{"formula": "Al2 La1 Zn9", "sg": "#141", "xc": "r²SCAN", "La 5d projected DOS at the Fermi level (states/eV per La atom)": 0.41, "La 4f projected DOS at the Fermi level (states/eV per La atom)": 0.14, "Zn 3d projected DOS at the Fermi level (states/eV per Zn atom)": 0.007, "Al 3p projected DOS at the Fermi level (states/eV per Al atom)": 0.20}
{"formula": "PdPtAgAu", "sg": "R3m", "xc": "r²SCAN", "Pd 4d projected DOS at the Fermi level (states/eV per Pd atom)": 1.17, "Pt 5d projected DOS at the Fermi level (states/eV per Pt atom)": 0.82, "Ag 4d projected DOS at the Fermi level (states/eV per Ag atom)": 0.043, "Au 5d projected DOS at the Fermi level (states/eV per Au atom)": 0.085}
{"formula": "Ge2 Rh5 Sc2 Zr1", "sg": "#127", "xc": "r²SCAN", "Sc 3d projected DOS at the Fermi level (states/eV per Sc atom)": 0.40, "Zr 4d projected DOS at the Fermi level (states/eV per Zr atom)": 0.26, "Rh 4d projected DOS at the Fermi level (states/eV per Rh atom)": 0.26, "Ge 4s projected DOS at the Fermi level (states/eV per Ge atom)": 0.032, "Ge 4p projected DOS at the Fermi level (states/eV per Ge atom)": 0.22}
{"formula": "Ca2MnGa3", "sg": "P63/mmc", "xc": "r²SCAN", "Ca 3d projected DOS at the Fermi level (states/eV per Ca atom)": 0.25, "Mn 3d projected DOS at the Fermi level (states/eV per Mn atom)": 0.35, "Ga 4s projected DOS at the Fermi level (states/eV per Ga atom)": 0.039, "Ga 4p projected DOS at the Fermi level (states/eV per Ga atom)": 0.24}
{"formula": "Ga1 Mg2 Rh4 Ti1", "sg": "#123", "xc": "r²SCAN", "Ti 3d projected DOS at the Fermi level (states/eV per Ti atom)": 0.29, "Rh 4d projected DOS at the Fermi level (states/eV per Rh atom)": 0.24, "Ga 4s projected DOS at the Fermi level (states/eV per Ga atom)": 0.012, "Ga 4p projected DOS at the Fermi level (states/eV per Ga atom)": 0.16}
{"formula": "Ag1 Ga3 La2", "sg": "#69", "xc": "r²SCAN", "La 5d projected DOS at the Fermi level (states/eV per La atom)": 1.06, "La 4f projected DOS at the Fermi level (states/eV per La atom)": 0.088, "Ag 4d projected DOS at the Fermi level (states/eV per Ag atom)": 0.076, "Ga 4s projected DOS at the Fermi level (states/eV per Ga atom)": 0.009, "Ga 4p projected DOS at the Fermi level (states/eV per Ga atom)": 0.50}
{"formula": "Mg2 Pt2 Sc1", "sg": "#59", "xc": "r²SCAN", "Sc 3d projected DOS at the Fermi level (states/eV per Sc atom)": 0.65, "Pt 5d projected DOS at the Fermi level (states/eV per Pt atom)": 0.16}
{"formula": "rock-salt ThS", "xc": "r²SCAN", "Th 6d projected DOS at the Fermi level (states/eV per Th atom)": 0.67, "Th 5f projected DOS at the Fermi level (states/eV per Th atom)": 0.45, "S 3p projected DOS at the Fermi level (states/eV per S atom)": 0.036}
{"formula": "Sc2CoNi3Si4", "sg": "P-4m2", "xc": "r²SCAN", "Sc 3d projected DOS at the Fermi level (states/eV per Sc atom)": 0.66, "Co 3d projected DOS at the Fermi level (states/eV per Co atom)": 0.65, "Ni 3d projected DOS at the Fermi level (states/eV per Ni atom)": 0.30, "Si 3p projected DOS at the Fermi level (states/eV per Si atom)": 0.25}
{"formula": "Ga2 In1 Sc3", "sg": "#123", "xc": "r²SCAN", "Sc 3d projected DOS at the Fermi level (states/eV per Sc atom)": 0.83, "In 5s projected DOS at the Fermi level (states/eV per In atom)": 0.019, "In 5p projected DOS at the Fermi level (states/eV per In atom)": 0.26, "Ga 4s projected DOS at the Fermi level (states/eV per Ga atom)": 0.033, "Ga 4p projected DOS at the Fermi level (states/eV per Ga atom)": 0.18}
{"formula": "Ni1 P1 Ru1", "sg": "#216", "xc": "r²SCAN", "Ni 3d projected DOS at the Fermi level (states/eV per Ni atom)": 0.34, "Ru 4d projected DOS at the Fermi level (states/eV per Ru atom)": 0.63, "P 3p projected DOS at the Fermi level (states/eV per P atom)": 0.12}
{"formula": "Al5 Ca2 Pt3", "sg": "#36", "xc": "r²SCAN", "Ca 3d projected DOS at the Fermi level (states/eV per Ca atom)": 0.38, "Pt 5d projected DOS at the Fermi level (states/eV per Pt atom)": 0.21, "Al 3p projected DOS at the Fermi level (states/eV per Al atom)": 0.45}
{"formula": "Al9 Rh2 Sc3", "sg": "#71", "xc": "r²SCAN", "Sc 3d projected DOS at the Fermi level (states/eV per Sc atom)": 0.40, "Rh 4d projected DOS at the Fermi level (states/eV per Rh atom)": 0.34, "Al 3p projected DOS at the Fermi level (states/eV per Al atom)": 0.14}
{"formula": "Ag4 Au2 Ba3", "sg": "#12", "xc": "r²SCAN", "Ba 5d projected DOS at the Fermi level (states/eV per Ba atom)": 0.45, "Ag 4d projected DOS at the Fermi level (states/eV per Ag atom)": 0.021, "Au 5d projected DOS at the Fermi level (states/eV per Au atom)": 0.032}
{"formula": "B2 Co1 Nb1", "sg": "#62", "xc": "r²SCAN", "Nb 4d projected DOS at the Fermi level (states/eV per Nb atom)": 0.51, "Co 3d projected DOS at the Fermi level (states/eV per Co atom)": 0.73, "B 2p projected DOS at the Fermi level (states/eV per B atom)": 0.092}
{"formula": "Mg3PdZn2", "sg": "Cmmm", "xc": "r²SCAN", "Pd 4d projected DOS at the Fermi level (states/eV per Pd atom)": 0.13, "Zn 3d projected DOS at the Fermi level (states/eV per Zn atom)": 0.004}
{"formula": "Al1 Fe2 V1", "sg": "#123", "xc": "r²SCAN", "Fe 3d projected DOS at the Fermi level (states/eV per Fe atom)": 0.28, "V 3d projected DOS at the Fermi level (states/eV per V atom)": 0.45, "Al 3p projected DOS at the Fermi level (states/eV per Al atom)": 0.026}
{"formula": "La2Cu3In", "sg": "Fmmm", "xc": "r²SCAN", "La 5d projected DOS at the Fermi level (states/eV per La atom)": 1.17, "La 4f projected DOS at the Fermi level (states/eV per La atom)": 0.13, "Cu 3d projected DOS at the Fermi level (states/eV per Cu atom)": 0.12, "In 5s projected DOS at the Fermi level (states/eV per In atom)": 0.039, "In 5p projected DOS at the Fermi level (states/eV per In atom)": 1.57}
{"formula": "Ga1 Rh3 Y3", "sg": "#63", "xc": "r²SCAN", "Y 4d projected DOS at the Fermi level (states/eV per Y atom)": 0.59, "Rh 4d projected DOS at the Fermi level (states/eV per Rh atom)": 0.34, "Ga 4s projected DOS at the Fermi level (states/eV per Ga atom)": 0.048, "Ga 4p projected DOS at the Fermi level (states/eV per Ga atom)": 0.34}
{"formula": "Fe3Co", "sg": "P-1", "xc": "r²SCAN", "Fe 3d projected DOS at the Fermi level (states/eV per Fe atom)": 0.27, "Co 3d projected DOS at the Fermi level (states/eV per Co atom)": 0.17}
{"formula": "K2 Np1 O6 Pt1", "sg": "#139", "xc": "r²SCAN", "Pt 5d projected DOS at the Fermi level (states/eV per Pt atom)": 1.66, "Np 6d projected DOS at the Fermi level (states/eV per Np atom)": 0.069, "Np 5f projected DOS at the Fermi level (states/eV per Np atom)": 0.13, "O 2p projected DOS at the Fermi level (states/eV per O atom)": 0.36}
{"formula": "As3 Au1 Pd4 Sr2", "sg": "#115", "xc": "r²SCAN", "Sr 4d projected DOS at the Fermi level (states/eV per Sr atom)": 0.31, "Pd 4d projected DOS at the Fermi level (states/eV per Pd atom)": 0.37, "Au 5d projected DOS at the Fermi level (states/eV per Au atom)": 0.10, "As 4s projected DOS at the Fermi level (states/eV per As atom)": 0.042, "As 4p projected DOS at the Fermi level (states/eV per As atom)": 0.54}
{"formula": "Au1 N3 Ti4", "sg": "#194", "xc": "r²SCAN", "Au 5d projected DOS at the Fermi level (states/eV per Au atom)": 0.11, "Ti 3d projected DOS at the Fermi level (states/eV per Ti atom)": 0.55, "N 2p projected DOS at the Fermi level (states/eV per N atom)": 0.051}
{"formula": "Ca1 La7 Y4", "sg": "#2", "xc": "r²SCAN", "Ca 3d projected DOS at the Fermi level (states/eV per Ca atom)": 0.32, "La 5d projected DOS at the Fermi level (states/eV per La atom)": 0.93, "La 4f projected DOS at the Fermi level (states/eV per La atom)": 0.098, "Y 4d projected DOS at the Fermi level (states/eV per Y atom)": 0.94}
{"formula": "Mg1 Rh2 Y1", "sg": "#123", "xc": "r²SCAN", "Y 4d projected DOS at the Fermi level (states/eV per Y atom)": 0.25, "Rh 4d projected DOS at the Fermi level (states/eV per Rh atom)": 0.36}
{"formula": "NbIr2Zn", "sg": "I4/mmm", "xc": "r²SCAN", "Nb 4d projected DOS at the Fermi level (states/eV per Nb atom)": 0.42, "Ir 5d projected DOS at the Fermi level (states/eV per Ir atom)": 0.27, "Zn 3d projected DOS at the Fermi level (states/eV per Zn atom)": 0.011}
{"formula": "Au2 In1 Te4", "sg": "#141", "xc": "r2SCAN+rVV10", "Au 5d projected DOS at the Fermi level (states/eV per Au atom)": 0.21, "In 5s projected DOS at the Fermi level (states/eV per In atom)": 0.096, "In 5p projected DOS at the Fermi level (states/eV per In atom)": 0.083, "Te 5s projected DOS at the Fermi level (states/eV per Te atom)": 0.028, "Te 5p projected DOS at the Fermi level (states/eV per Te atom)": 0.40}
{"formula": "Ca2 Ir2 La1", "sg": "#71", "xc": "r²SCAN", "Ca 3d projected DOS at the Fermi level (states/eV per Ca atom)": 0.23, "La 5d projected DOS at the Fermi level (states/eV per La atom)": 0.58, "La 4f projected DOS at the Fermi level (states/eV per La atom)": 0.078, "Ir 5d projected DOS at the Fermi level (states/eV per Ir atom)": 0.26}
{"formula": "Au1 In1 Mg1 Rh1", "sg": "#99", "xc": "r²SCAN", "Rh 4d projected DOS at the Fermi level (states/eV per Rh atom)": 0.55, "Au 5d projected DOS at the Fermi level (states/eV per Au atom)": 0.077, "In 5s projected DOS at the Fermi level (states/eV per In atom)": 0.074, "In 5p projected DOS at the Fermi level (states/eV per In atom)": 0.30}
{"formula": "Y2PdSi", "sg": "Amm2", "xc": "r²SCAN", "Y 4d projected DOS at the Fermi level (states/eV per Y atom)": 0.46, "Pd 4d projected DOS at the Fermi level (states/eV per Pd atom)": 0.11, "Si 3p projected DOS at the Fermi level (states/eV per Si atom)": 0.41}
{"formula": "Ir1 O16 Rh3 Sr8", "sg": "#82", "xc": "r²SCAN", "Sr 4d projected DOS at the Fermi level (states/eV per Sr atom)": 0.034, "Rh 4d projected DOS at the Fermi level (states/eV per Rh atom)": 1.08, "Ir 5d projected DOS at the Fermi level (states/eV per Ir atom)": 2.11, "O 2p projected DOS at the Fermi level (states/eV per O atom)": 0.21}
{"formula": "Co1 Ga5 Ta1", "sg": "#123", "xc": "r²SCAN", "Ta 5d projected DOS at the Fermi level (states/eV per Ta atom)": 0.89, "Co 3d projected DOS at the Fermi level (states/eV per Co atom)": 0.44, "Ga 4s projected DOS at the Fermi level (states/eV per Ga atom)": 0.049, "Ga 4p projected DOS at the Fermi level (states/eV per Ga atom)": 0.17}